DFT results

| compound | symmetry | method | near-Fermi-level density of states (DOS, window half-width ≈ 0.2 eV) [states/eV per atom] |
|---|---|---|---|
| PdPt3Te4 | Cm | LDA | 0.515 |